| compound | symmetry | case | method | remark | smallest-magnitude principal value of the ¹⁴N hyperfine tensor [MHz] | intermediate-magnitude principal value of the ¹⁴N hyperfine tensor [MHz] | ¹⁴N HFC tensor principal value of greatest magnitude [MHz] | core-polarization contribution to the ¹⁴N isotropic hyperfine coupling constant [MHz] |
|---|---|---|---|---|---|---|---|---|
| h-BN | - | (C_N + V_N) complex, at the measured lattice, charge +1, spin 1/2, about Cs symmetry, nucleus: N with 3 B at 1.44 to 1.45 Å, 2.58 Å from the atom with the most spin | hybrid DFT (HSE06) | - | -0.34 | -0.86 | 3.34 | -1.36 |
| wurtzite GaN | P63mc | As on N's site next to Cd on Ga's site, charge 0, spin 1/2, about Cs symmetry, nucleus: N with 3 Ga at 1.90 to 1.92 Å and 1 Cd at 2.12 Å, 3.47 Å from the atom with the most spin, mean of 3 alike | hybrid DFT (HSE06) | - | 1.68 | 1.74 | 12.8 | -3.67 |
| AlN | - | (S_N + V_Al) complex, charge +1, spin 3/2, about Cs symmetry, nucleus: N with 3 Al at 1.88 to 1.90 Å, with the most spin, mean of 3 alike | hybrid DFT (HSE06) | the ground state is unsure | -2.58 | -2.62 | 34.5 | -12.4 |
| sinoite (Si2N2O) | - | Mn_Si center, charge +1, spin 1, about C1 symmetry, nucleus: N with 1 Mn at 1.75 Å and 2 Si at 1.75 to 1.77 Å, 1.75 Å from the atom with the most spin | hybrid DFT (HSE06) | - | -3.53 | -4.06 | -8.37 | 0.79 |